At the optB88-vdW//r2SCAN+rVV10 level, the reaction Ru(tmm)(CO)3 → Ru(tmm)(CO)2* + CO* (Ru(tmm)(CO)3 = tricarbonyl(trimethylenemethane)ruthenium) at a full inhibitor layer of hexanethiol (bound by HexSH → C6H13S* + ½ H2; 5.6 per nm²) on bare TiN(100) surface (1.78 nm² cell) (remark: not checked against measurements; from a constrained structure, not a true saddle; other bonds change too) shows an apparent barrier (transition state vs. separated reactants) of 6.91 eV and a change in transition-state energy due to the inhibitor (inhibited − uninhibited, most favorable site on each) of 7.48 eV.
According to HSE06-D3(BJ)//r2SCAN+rVV10, the reaction MoCl5 → MoCl4* + Cl* at a full inhibitor layer of butanethiol (bound by BuSH → C4H9S* + H*; 0.7 per nm²) on dehydrated amorphous SiO2 with 1.4 free OH groups per nm² and strained, exposed Si atoms (1.45 nm² cell) (remark: not checked against measurements; one patch of a glass that a learned potential made; the slab has a lower form) has an apparent barrier (transition state vs. separated reactants) of -0.01 eV, an activation barrier from the adsorbed state of 1.04 eV and an adsorbed-product state energy with respect to the isolated reactants of -1.54 eV.
At the optB88-vdW//r2SCAN+rVV10 level, the reaction MoCl5 → MoCl4* + Cl* at a full inhibitor layer of 1-hexyne (bound by BuCCH → C6H9* + ½ H2; 5.9 per nm²) on Mo(110) (clean surface) (1.54 nm² cell) (remark: not checked against measurements; a structure isn't fully relaxed; the top may be a constrained point on the way into the layer) shows an apparent barrier (transition state vs. separated reactants) of 2.63 eV.
According to optB88-vdW//r2SCAN+rVV10, the reaction RuCpEt(CO)2 → Ru(C5H5)Et(CO)* + CO* (RuCpEt(CO)2 = dicarbonyl(cyclopentadienyl)(ethyl)ruthenium) at a full inhibitor layer of butanethiol (bound by BuSH → C4H9S* + ½ H2; 5.7 per nm²) on Ru(0001) (clean surface) (1.57 nm² cell) (remark: not checked against measurements; a structure isn't fully relaxed; a surface atom is drawn up, over an unknown barrier; from a constrained structure, not a true saddle; the inhibitors move aside, over an unknown barrier) has an apparent barrier (transition state vs. separated reactants) of 4.74 eV, an activation barrier from the adsorbed state of 5.24 eV and a change in transition-state energy due to the inhibitor (inhibited − uninhibited, most favorable site on each) of 7.30 eV.
At the optB88-vdW//r2SCAN+rVV10 level, the reaction O-[C4H12NSi]* + HfI4 → O-HfI3* + [C4H12NSi]I at a full inhibitor layer of bis(dimethylamino)dimethylsilane (bound by SiMe2(NMe2)2 + H* → SiC4H12N* + C2H7N; 1.7 per nm²) on non-crystalline HfO2 with 6.7 surface OH groups per square nanometer (1.19 nm² cell) (remark: not checked against measurements; an unconfirmed saddle; one patch of a glass that a learned potential made) shows an apparent barrier (transition state vs. separated reactants) of 1.09 eV and an activation barrier from the adsorbed state of 1.87 eV.
According to r2SCAN+rVV10, the reaction B-C + H2O → B-OH + H-C of one molecule with one B-C bond in H-containing amorphous SiBCN (8 at.% H, simulated as Si28B24N54C8H10) (at one 1.59 Å bond picked for a low transition state, with the attacked B bonded to 2 N and 1 C, and the leaving C to 3 B and 1 Si at angles of 99°, 116° and 126° to the bond) (remark: barely checked against measurements; the glass is a bond-switching model; this glass's gap and easiest reactions may be those of defects; probably about 0.2 eV too low, to judge by coupled cluster on molecules) has an E_TS (vs. free gas + empty glass) of -0.11 eV and an E_act with respect to the molecule's most favorable state next to the bond of 0.99 eV.
According to rev-vdW-DF2//r2SCAN+rVV10, the reaction MoOF5* + H2 → MoHOF4* + HF on amorphous TiO2 with 4.1 OH per nm², carrying the product of O-H* + MoF6 → O-MoF5* + HF (with that O pulled off the surface in the product's settled form) (1.46 nm² cell) (remark: not checked against measurements; one patch of a glass that a learned potential made; the precursor's own reaction is doubtful; the reference surface relaxed to a lower form; the surface rearranged as it relaxed) has an apparent barrier (transition state vs. separated reactants) of 1.45 eV, an adsorbed-product state energy with respect to the isolated reactants of 1.06 eV, a reaction energy to the fully separated products, referenced to the separated reactants of 1.48 eV, a ΔE_r for non-interacting reactants going to non-interacting products, with the surface annealed of 1.33 eV and a desorption energy of the gaseous by-product of 0.42 eV.
According to rev-vdW-DF2//r2SCAN+rVV10, the reaction O-[C4H12NSi]* + AlMe3 → O-AlMe2* + [C4H12NSi]Me (AlMe3 = trimethylaluminium) at a full inhibitor layer of bis(dimethylamino)dimethylsilane (bound by SiMe2(NMe2)2 + H* → SiC4H12N* + C2H7N; 1.8 per nm²), less one molecule per cell, on amorphous Al2O3 with 7.2 OH per nm² (1.11 nm² cell) (remark: not checked against measurements; from a constrained structure, not a true saddle; one patch of a glass that a learned potential made; other bonds change too; the slab has a lower form) has an apparent barrier (transition state vs. separated reactants) of -0.22 eV and an activation barrier from the adsorbed state of 1.36 eV.
According to r2SCAN+rVV10, the reaction MoCp2H2 → MoH(C5H5)2* + H* (MoCp2H2 = bis(cyclopentadienyl)dihydridomolybdenum) at a full inhibitor layer of bis(dimethylamino)dimethylsilane (bound by SiMe2(NMe2)2 → SiC4H12N* + C2H6N*; 1.3 per nm²) on bare W(110) (1.48 nm² cell) (remark: not checked against measurements; the inhibitors move aside, over an unknown barrier; the top may be a constrained point on the way into the layer) has an apparent barrier (transition state vs. separated reactants) of 1.37 eV and a change in transition-state energy due to the inhibitor (inhibited − uninhibited, most favorable site on each) of 6.43 eV.
At the optB88-vdW//r2SCAN+rVV10 level, the reaction N-H* + MoCl5 → N-MoCl4* + HCl at a full inhibitor layer of acetic acid (bound by AcOH + NH2* → C2H3O2* + NH3; 4.3 per nm²), less one molecule per cell, on non-crystalline Si3N4 with 4.3 surface NH2 and 4.3 surface NH per square nanometer (1.16 nm² cell) (remark: not checked against measurements; a higher saddle may lie on the way; from a constrained structure, not a true saddle; its edge-sharing tetrahedra may be unusually reactive; one patch of a glass that a learned potential made; the slab has a lower form) shows an apparent barrier (transition state vs. separated reactants) of -0.92 eV, an activation barrier from the adsorbed state of 0.48 eV and a change in transition-state energy due to the inhibitor (inhibited − uninhibited, most favorable site on each) of 0.10 eV.
According to PBE0-D3(BJ) on r2SCAN+rVV10 geometries, the reaction Si-CH3 + NH3 → Si-NH2 + CH4 of one molecule with one Si-CH3 bond in organosilicate glass (SiCOH) with one methyl group to three Si (modelled as Si30C10O55H30) (at one 1.83 Å bond picked for a low transition state, with the attacked Si bonded to 3 O and 1 C, and the leaving C to 3 H and 1 Si at angles of 110°, 111° and 112° to the bond) (remark: barely checked against measurements; the glass is a bond-switching model; probably about 0.2 eV too low, to judge by coupled cluster on molecules) has an E_TS (vs. free gas + empty glass) of 1.98 eV and an E_act with respect to the molecule's most favorable state next to the bond of 1.89 eV.
According to optB88-vdW//r2SCAN+rVV10, the reaction MoCp2H2 → MoH(C5H5)2* + H* (MoCp2H2 = bis(cyclopentadienyl)dihydridomolybdenum) on Co(0001) (clean surface) (0.84 nm² cell) (remark: r2SCAN+rVV10 missed its lab check on barriers) has an apparent barrier (transition state vs. separated reactants) of -1.56 eV.
At the r2SCAN on r2SCAN+rVV10 geometries level, the reaction Si-C + NH3 → Si-NH2 + H-C of one molecule with one Si-C bond in H-containing amorphous SiOCN (11 at.% H, simulated as Si40O40N18C10H14) (at one 1.98 Å bond picked for a low transition state and for a low product, with the attacked Si bonded to 2 O, 1 N and 1 C, and the leaving C to 2 H and 2 Si at angles of 97°, 109° and 140° to the bond) (remark: barely checked against measurements; the glass is a bond-switching model; probably about 0.2 eV too low, to judge by coupled cluster on molecules) shows an E_TS (vs. free gas + empty glass) of 0.47 eV.
According to rev-vdW-DF2//r2SCAN+rVV10, the reaction HfCp(NMe2)3 → Hf(C5H5)(NMe2)2* + NMe2* (HfCp(NMe2)3 = (cyclopentadienyl)tris(dimethylamido)hafnium) at a full inhibitor layer of trichloro(propyl)silane (bound by Si(nPr)Cl3 → SiC3H7Cl2* + Cl*; 2.0 per nm²) on Cu(111) (clean surface) (1.48 nm² cell) (remark: not checked against measurements; an unconfirmed saddle; the inhibitors move aside, over an unknown barrier) has an apparent barrier (transition state vs. separated reactants) of 0.89 eV, an activation barrier from the adsorbed state of 1.64 eV and a change in transition-state energy due to the inhibitor (inhibited − uninhibited, most favorable site on each) of 1.09 eV.
At the PBE0-D3(BJ) on r2SCAN+rVV10 geometries level, the reaction Si-F + NH3 → Si-NH2 + HF of one molecule with one Si-F bond in amorphous Si36F8O68 representing fluorosilicate glass (SiOF) with 7 at.% F (at one 1.58 Å bond picked for a low product, with the attacked Si bonded to 1 F and 3 O, and the leaving F to 1 Si) (remark: barely checked against measurements; the glass is a bond-switching model; probably about 0.2 eV too low, to judge by coupled cluster on molecules) shows an E_TS (vs. free gas + empty glass) of 0.70 eV and an E_act with respect to the molecule's most favorable state next to the bond of 1.01 eV.
At the r2SCAN on r2SCAN+rVV10 geometries level, the reaction Zr-O + H2O → Zr-OH + H-O of one molecule with one Zr-O bond in amorphous ZrSiO4 network (at one 2.02 Å bond picked for a low product, with the attacked Zr bonded to 6 O, and the leaving O to 3 Zr at angles of 92° and 159° to the bond) (remark: barely checked against measurements; a learned potential made the glass; other bonds change too; probably about 0.2 eV too low, to judge by coupled cluster on molecules; the search is unsure in glasses with a metal; the attacked bond doesn't fully break; a higher saddle may lie on the way) shows an E_TS (vs. free gas + empty glass) of 0.93 eV.
At the r2SCAN+rVV10 level, the reaction Si-O + HF → Si-F + H-O of one molecule with one Si-O bond in organosilicate glass (SiCOH) with one methyl group to each Si (modelled as Si22C22O33H66) (at one 1.63 Å bond picked as typical, with the attacked Si bonded to 3 O and 1 C, and the leaving O to 2 Si at an angle of 148° to the bond) (remark: barely checked against measurements; the glass is a bond-switching model; probably about 0.2 eV too low, to judge by coupled cluster on molecules; a higher saddle may lie on the way) shows an E_TS (vs. free gas + empty glass) of 0.86 eV and an E_act with respect to the molecule's most favorable state next to the bond of 1.29 eV.
At the PBE0-D3(BJ) on r2SCAN+rVV10 geometries level, the reaction Ta-O + HF → Ta-F + H-O of one molecule with one Ta-O bond in amorphous Ta2O5 (at one 2.01 Å bond picked for a low transition state, with the attacked Ta bonded to 5 O, and the leaving O to 3 Ta at angles of 100° and 141° to the bond) (remark: barely checked against measurements; a learned potential made the glass; probably about 0.2 eV too low, to judge by coupled cluster on molecules; the search is unsure in glasses with a metal; the attacked bond doesn't fully break) shows an E_TS (vs. free gas + empty glass) of -0.04 eV and an E_act with respect to the molecule's most favorable state next to the bond of 0.45 eV.
At the r2SCAN+rVV10 level, the reaction Si-O + H2O → Si-OH + H-O of one molecule with one Si-O bond in B-doped silica glass with B/Si = 4/15 (simulated as Si30B8O72) (at one 1.63 Å bond picked for a low transition state and for a low product, with the attacked Si bonded to 4 O, and the leaving O to 1 B and 1 Si at an angle of 137° to the bond) (remark: barely checked against measurements; the glass is a bond-switching model; probably about 0.2 eV too low, to judge by coupled cluster on molecules) shows an E_TS (vs. free gas + empty glass) of 0.34 eV and an E_act with respect to the molecule's most favorable state next to the bond of 0.57 eV.
At the rev-vdW-DF2 on r2SCAN+rVV10 geometries level, the reaction Si-C + HF → Si-F + H-C of one molecule with one Si-C bond in Si36N22C28H54 model of a-SiCN:H at 39 at% H (at one 1.87 Å bond picked for a low transition state, with the attacked Si bonded to 4 C, and the leaving C to 1 H and 3 Si at angles of 85°, 104° and 123° to the bond) (remark: barely checked against measurements; the glass is a bond-switching model; probably about 0.2 eV too low, to judge by coupled cluster on molecules) shows an E_TS (vs. free gas + empty glass) of 0.53 eV and an E_act with respect to the molecule's most favorable state next to the bond of 1.08 eV.
At the HSE06-D3(BJ)//r2SCAN+rVV10 level, the reaction BH3(g) → BH2* + H* (dissociative adsorption; BH2 goes to the As atom and H to the Si atom) at the two atoms of one dimer (bare Si and bare As) on 2×1-reconstructed clean Si(001) (2.36 nm² cell) (remark: r2SCAN+rVV10 missed its lab check on barriers; a barrierless path may exist; a higher saddle may lie on the way; its electronic state is in doubt; the saddle may be that of another motion) shows an apparent activation energy (TS relative to the separated reactants) of -0.90 eV.
At the rev-vdW-DF2 on r2SCAN+rVV10 geometries level, the reaction Si-O + H2O → Si-OH + H-O of one molecule with one Si-O bond in amorphous La2Si2O7 network (lowest found in a search over such bonds) (remark: barely checked against measurements; a learned potential made the glass; probably about 0.2 eV too low, to judge by coupled cluster on molecules; the search is unsure in glasses with a metal; the attacked bond doesn't fully break) shows an E_TS (vs. free gas + empty glass) of 0.14 eV.
At the PBE0-D3(BJ) on r2SCAN+rVV10 geometries level, the reaction Si-O + HBr → Si-Br + H-O of one molecule with one Si-O bond in porous organosilicate glass (SiCOH) with two methyl groups to three Si (modelled as Si27C18O45H54) (at one 1.62 Å bond picked as typical, with the attacked Si bonded to 4 O, and the leaving O to 2 Si at an angle of 141° to the bond) (remark: barely checked against measurements; the glass is a bond-switching model; probably about 0.2 eV too low, to judge by coupled cluster on molecules) shows an E_TS (vs. free gas + empty glass) of 1.16 eV and an E_act with respect to the molecule's most favorable state next to the bond of 1.53 eV.
At the PBE0-D3(BJ) on r2SCAN+rVV10 geometries level, the reaction Ge-O + HF → Ge-F + H-O of one molecule with one Ge-O bond in amorphous GeO2 network (lowest found in a search over such bonds) (remark: barely checked against measurements; a learned potential made the glass; probably about 0.2 eV too low, to judge by coupled cluster on molecules; the attacked bond doesn't fully break) shows an E_TS (vs. free gas + empty glass) of 0.03 eV.
According to r2SCAN+rVV10, the reaction [C4H9S]* + Hf(NMe2)4 → NMe2* + [C4H9S]Hf(NMe2)3 (Hf(NMe2)4 = tetrakis(dimethylamido)hafnium) at a full inhibitor layer of butanethiol (bound by BuSH → C4H9S* + ½ H2; 5.4 per nm²), less one molecule per cell, on bare Pt(111) (1.67 nm² cell) (remark: not checked against measurements; a surface atom is drawn up, over an unknown barrier; from a constrained structure, not a true saddle) has an apparent barrier (transition state vs. separated reactants) of 2.26 eV and an activation barrier from the adsorbed state of 3.01 eV.
At the HSE06-D3(BJ)//r2SCAN+rVV10 level, the reaction [C5H7O2]* + Ru(tmm)(CO)3 → [C5H7O2]Ru(tmm)(CO)2* + CO (Ru(tmm)(CO)3 = tricarbonyl(trimethylenemethane)ruthenium) at a full inhibitor layer of acetylacetone (enol) (bound by Hacac + OH* → C5H7O2* + H2O; 2.8 per nm²), less one molecule per cell, on wurtzite CoO(0001) with 5.7 bridging OH per nm² (a model of native cobalt oxide) (1.40 nm² cell) (remark: not checked against measurements; a higher saddle may lie on the way) shows an apparent barrier (transition state vs. separated reactants) of 2.06 eV and an activation barrier from the adsorbed state of 2.72 eV.
According to r2SCAN+rVV10, the reaction P-O + H2 → P-H + H-O of one molecule with one P-O bond in phosphosilicate glass with one P to eight Si (modelled as Si32P4O74) (at one 1.55 Å bond picked as typical, with the attacked P bonded to 4 O, and the leaving O to 1 P and 1 Si at an angle of 145° to the bond) (remark: barely checked against measurements; the glass is a bond-switching model; probably about 0.2 eV too low, to judge by coupled cluster on molecules; the highest of 2 saddles; the H passes by way of another atom; a higher saddle may lie on the way) has an E_TS (vs. free gas + empty glass) of 2.22 eV and an E_act with respect to the molecule's most favorable state next to the bond of 2.05 eV.